First-principles data

optB88-vdW//rev-vdW-DF2 gives the loss of one F atom from adsorbed BHF to the Mo(110) surface, leaving BH* and F* (remark: the same calculation in rev-vdW-DF2 missed its lab check) a transition-state energy relative to the adsorbed reactant of 1.08 eV. optB88-vdW//rev-vdW-DF2 gives the loss of one H atom from adsorbed CHCHCHCHCHO to the Ru(0001) surface, leaving CHCHCCHCHO* and H* (remark: the same calculation in rev-vdW-DF2 missed its lab check) a transition-state energy relative to the adsorbed reactant of 0.38 eV.